Computed values

An O atom (neighbours Ga at 1.93 Å (which has 5 O), Ga at 2.09 Å (5 O), In at 2.14 Å (5 O); H at 1.77 Å; 1.78 Å from the defect) at an O vacancy holding one H (charge 0; as H on metal; the missing O was bonded to 1 In, 1 Ga and 1 Zn; nearest metals Ga at 1.6 Å, In at 1.8 Å, Ga at 2.6 Å, Ga at 3.5 Å and Ga at 3.6 Å) in InGaZnO4 (amorphous) was studied in LAK on r2SCAN geometries (remark: not checked against measurements; a learned potential made the glass; the structure isn't a minimum in HSE06; this form is never the stable one in HSE06), where its isotropic component of the ¹⁷O hyperfine tensor equals -37.4 MHz, its principal value of A(¹⁷O) with the smallest magnitude equals -27.4 MHz, its principal ¹⁷O hyperfine coupling constant of intermediate magnitude equals -27.8 MHz and its principal value of A(¹⁷O) with the largest magnitude equals -57.1 MHz.